Calculated properties

| Crystal | Symmetry | Case | Theory | Result |
|---|---|---|---|---|
| Na2TcI6 | R-3, rhombohedral | substitutional tellurium impurity at the iodine site, substitution level 1/24 | r2SCAN+rVV10 | unit-cell parameter a 7.538 Å; c 18.66 Å; average bond length at the dopant site (3 nearest neighbors) 3.149 Å; volumetric strain based on volume per atom -0.056 % |
| Zn5In2S8 | I-4m2, tetragonal | substitutional cadmium impurity at the zinc site (site 2 of 2), substitution level 1/10 | r2SCAN | unit-cell parameter a 7.740 Å; c 11.01 Å; average bond length at the dopant site (4 nearest neighbors) 2.517 Å; volumetric strain based on volume per atom 1.735 % |